DFT (r2SCAN) predicts that tetragonal SrCu2O4 in I41/a, no. 88 has a shear modulus μ of 47 GPa and a modulus of elasticity of 126 GPa.

DFT (r2SCAN) gives orthorhombic Ca3GaAs3 in Pnma, no. 62 a shear modulus μ of 32 GPa and a modulus of elasticity of 80 GPa.

DFT (r2SCAN) gives Nb3Au in P4/nmm a shear modulus μ of 36 GPa and a modulus of elasticity of 101 GPa.

DFT (r2SCAN) predicts that orthorhombic Cu2Ni2Te5Se in Pmmn, no. 59 has a shear modulus μ of 24 GPa and a modulus of elasticity of 64 GPa.

DFT (r2SCAN) predicts that TaNbC in P-3m1 has a shear modulus μ of 118 GPa and a modulus of elasticity of 306 GPa.

DFT (r2SCAN) gives rhombohedral Li6Cu7 in R-3m, no. 166 a shear modulus μ of 28 GPa and a modulus of elasticity of 72 GPa.

DFT (r2SCAN) gives rhombohedral MnRh2GaAl3 in R3m, no. 160 a shear modulus μ of 75 GPa and a modulus of elasticity of 193 GPa.

DFT (r2SCAN) predicts that Pd6Au3H in Pmmn has a shear modulus μ of 31 GPa and a modulus of elasticity of 87 GPa.

DFT (r2SCAN) predicts that tetragonal BeAl2ThN4 in I-42m, no. 121 has a shear modulus μ of 48 GPa and a modulus of elasticity of 129 GPa.

r2SCAN+rVV10 predicts that orthorhombic Rb2CdZnH2Te2 in Pna21, no. 33 has a shear modulus μ of 15 GPa and a modulus of elasticity of 37 GPa.

r2SCAN+rVV10 predicts that SrY3Si4 in Pmmn has a shear modulus μ of 57 GPa and a modulus of elasticity of 135 GPa.

DFT (r2SCAN) gives rhombohedral Sr2Al8C7 in R-3m, no. 166 a shear modulus μ of 113 GPa and a modulus of elasticity of 267 GPa.

DFT (r2SCAN) gives monoclinic MgZn2Mo2O9 in P21/m, no. 11 a shear modulus μ of 31 GPa and a modulus of elasticity of 77 GPa.

DFT (r2SCAN) gives tetragonal Ta2WCu in P4/nmm, no. 129 a shear modulus μ of 68 GPa and a modulus of elasticity of 186 GPa.

DFT (r2SCAN) predicts that orthorhombic ReRuAlSi2 in Cmcm, no. 63 has a shear modulus μ of 159 GPa and a modulus of elasticity of 389 GPa.

DFT (r2SCAN) predicts that Ba2Zr10Sb2N5 in I-4m2 has a shear modulus μ of 45 GPa and a modulus of elasticity of 113 GPa.

DFT (r2SCAN) predicts that B33 titanium nickelide in Cmcm, no. 63 has a shear modulus μ of 44 GPa and a modulus of elasticity of 122 GPa. In experiments on TiNi (austenite, Pm-3m), the Young's modulus is 83 GPa. In experiments on TiNi (phase not stated), the shear modulus is 27 GPa (parent (austenite) phase).

r2SCAN+rVV10 predicts that tetragonal Sr3Sc2O5Te in P4/mmm, no. 123 has a shear modulus μ of 51 GPa and a modulus of elasticity of 130 GPa.

r2SCAN+rVV10 gives ZnH(OH) in P3m1 a shear modulus μ of 12 GPa and a modulus of elasticity of 33 GPa.

DFT (r2SCAN) gives monoclinic CsSc6Se8 in P2/m, no. 10 a shear modulus μ of 23 GPa and a modulus of elasticity of 58 GPa.

DFT (r2SCAN) predicts that tetragonal Li2Mg22N7F25 in P4/mmm, no. 123 has a shear modulus μ of 82 GPa and a modulus of elasticity of 196 GPa.

DFT (r2SCAN) predicts that hexagonal BaGa4O7 in P63/m, no. 176 has a shear modulus μ of 70 GPa and a modulus of elasticity of 183 GPa.

r2SCAN+rVV10 gives tetragonal ReTe3 in I4mm, no. 107 a shear modulus μ of 10 GPa and a modulus of elasticity of 27 GPa.

r2SCAN+U gives CsVF3 in R-3m a shear modulus μ of 21 GPa and a modulus of elasticity of 53 GPa.